DFT results

## CO2* dissociation into CO* + O* on ScSi(010) (Sc/Si termination, c < a < b setting)
rev-vdW-DF2 results
remark: the saddle has no imaginary mode on a rigid slab
C-O bond length in the transition state (breaking bond): 1.54 Å
total net Bader charge of the adsorbed species in the TS geometry: -2.08 e
change in forward activation energy on including zero-point energy: -0.05 eV

## near-interface O vacancy in HfO2/Ge(001), 1.2 Å into the amorphous HfO2 from interface 1, the upper (001) face of Ge against HfO2, total charge +1, reaction: H in the O vacancy → the vacancy + H on a nearby anion
DFT-HSE06 results
remark: one path at one site in one model; not checked against measurements
E_a (forward): 0.32 eV

## bare Ag(111), ordered monolayer of the alcohol C10H5F17O (R-OH → RO* + ½ H2, R = 1H,1H,2H,2H-perfluorodecyl), 2.32 molecules per nm², 1 per cell
optB88-vdW on rev-vdW-DF2 geometries results
remark: this kind of calculation missed its lab check; such changes were mostly too negative; noisy by about 0.05 eV
coating-induced work function change: -0.10 eV

## amorphous TiSi2O6 network, reaction Ti-O + NH3 → Ti-NH2 + H-O of one molecule with one Ti-O bond, scission of one typical 1.79 Å bond, first shell of attacked Ti: 4 O, of departing O: 1 Si + 1 Ti, O-centered angle involving this bond 129°
r2SCAN+rVV10 results
remark: a learned potential made the glass; other bonds change too; the attacked bond doesn't fully break
ZPE(products) − ZPE(free reactant molecule) − ZPE(empty glass): 0.10 eV

## β-Ga2O3, Re_{Ga}, charge +3, spin 1/2, on the Ga site with 6 O at a mean 2.00 Å, about Cs symmetry, nucleus: Ga with 6 O at 1.89 to 2.16 Å, 3.17 Å from the atom with the most spin, mean of 2 alike
DFT-HSE06 results
⁶⁹Ga nuclear quadrupole coupling eQV_zz/h: 18.5 MHz
asymmetry of the EFG tensor: 0.78
net unpaired spin inside the atomic Voronoi polyhedron: 0.012 electrons
s-orbital spin population in the atom's PAW sphere: 0.006 electrons
p contribution to the site's PAW-sphere spin magnetisation: 0.006 electrons
integrated d spin density inside the atomic PAW sphere: 0.002 electrons

## Cu(100) surface, no adsorbates or surface termination groups, reaction H2O → OH* + H* (dissociative adsorption), 1.01 nm² supercell
transition-state theory on r2SCAN+rVV10 results
remark: this method missed its lab check on barriers
log10[k(300 °C)/s⁻¹], starting from the adsorbed state: 5.7
log10[k(400 °C)/s⁻¹], starting from the adsorbed state: 6.6

## gaseous SbCl3(py), name: trichloro(pyridine)antimony
ωB97M-V//ωB97X-D3(BJ) results
change in cation energy upon geometry optimization from the neutral structure: -0.79 eV
anion relaxation energy, E(relaxed) − E(at neutral geometry), for an anion in loosely bound fragments: -1.48 eV

## amorphous ternary oxide containing gallium and zinc in a mole ratio of 5 to 1, Ga atom (with a share of the trapped electrons; neighbours O at 1.84, 1.84 and 1.87 Å; nearest metal Ga at 2.39 Å; 1.76 Å from the defect) at an O vacancy with one H 2.2 Å away (charge -1; as H on metal; the missing O was bonded to 2 Ga and 1 Zn; the metals nearest to the vacant site are Ga at 1.6 Å, Ga at 1.7 Å, Zn at 2.4 Å, Ga at 3.0 Å and Ga at 3.1 Å)
HSE06 on r2SCAN geometries results
remark: such values missed their lab check; a learned potential made the glass; metals trap two of the electrons
⁷¹Ga NMR quadrupolar coupling parameter C_Q: -13.3 MHz
asymmetry η_Q of the quadrupole coupling tensor: 0.63